1. BaMn(PO4)2 (P-3), at 300 K: r²SCAN+U lattice thermal conductivity (a) 5.3 W/(m K), lattice thermal conductivity (b) 5.3 W/(m K), lattice thermal conductivity (c) 2.2 W/(m K)
2. CaP (P-6m2): r2SCAN meta-GGA (remark: signs depend on the cell's orientation) piezoelectric strain coefficient (d22) -4.1 pC/N
3. roquesite (CuInS2): r2SCAN meta-GGA mean electronic permittivity 9.19; vs observed: electronic permittivity = 6.3 (chalcopyrite, from refractive index squared)
4. Sr2FeNbO6 (P21/c), at 300 K: r²SCAN+U lattice thermal conductivity within one 100 nm grain (a) 2.8 W/(m K), lattice thermal conductivity within one 100 nm grain (b) 3.0 W/(m K), lattice thermal conductivity within one 100 nm grain (c) 2.7 W/(m K)
5. alpha-Ga2O3: r2SCAN meta-GGA band gap's slope at 300 K (by vibrations at a fixed lattice) -0.57 meV/K, band gap's zero point shift (by vibrations at a fixed lattice) -437 meV, band gap's shift at 300 K (by vibrations at a fixed lattice) -518 meV
6. BaAu2SiSe4 (I222): r²SCAN and r²SCAN+rVV10 highest polar longitudinal frequency 421 cm-1
7. KMgBi (P4/nmm): r²SCAN+rVV10 mean phonon frequency (K) 103 cm-1, mean phonon frequency (Mg) 201 cm-1, mean phonon frequency (Bi) 69 cm-1
8. Zr(H2PO4)(PO4)·2H2O (P21), holes: HSE06 + SOC (remark: The holes are so heavy that they may hop rather than move in bands, which the calculation assumes) Seebeck coefficient at 300 K (doping 1e+18 per cm³) 726 μV/K, Seebeck coefficient at 300 K (doping 1e+19 per cm³) 528 μV/K, Seebeck coefficient at 300 K (doping 1e+20 per cm³) 331 μV/K, Seebeck coefficient at 300 K (doping 1e+21 per cm³) 145 μV/K